Simulation summary

We ran HISS on interstitial N in monoclinic HfO2 (P21/c) (net spin 0 μB at charge +3 and 1 μB at charge +2) (remark: the host also self-traps holes; such barriers missed their lab check, and real ones can be far lower) and found that its classical h⁺ capture barrier (CCD curve crossing, q_initial = +2) is 0.01 eV and its Marcus hole-capture barrier, q = +2 is 0.01 eV.